Simulation summary

HfTi$_2$TaSi$_4$ in Pmmm, no. 47, at 4 GPa by r2SCAN meta-GGA → electronic density of states near the Fermi level (within about 0.2 eV) 0.525 states/eV per atom